{"formula": "a-SiO2 with a surface OH coverage of 4.1 per nm²", "case": "reaction O-H* + CoCp2 → O-Co(C5H5)* + CpH (CoCp2 = bis(cyclopentadienyl)cobalt) at a full inhibitor layer of bis(dimethylamino)dimethylsilane (bound by SiMe2(NMe2)2 + H* → SiC4H12N* + C2H7N; 2.1 per nm²), less one molecule per cell,, 1.45 nm² supercell", "xc": "rev-vdW-DF2//r2SCAN+rVV10", "remark": "not checked against measurements; one patch of a glass that a learned potential made; the reference layer relaxed to a lower form; the slab has a lower form", "final-state energy with products adsorbed, relative to reactants at infinite separation [eV]": -0.21, "reaction energy from the separated reactants to the separated products [eV]": 0.78}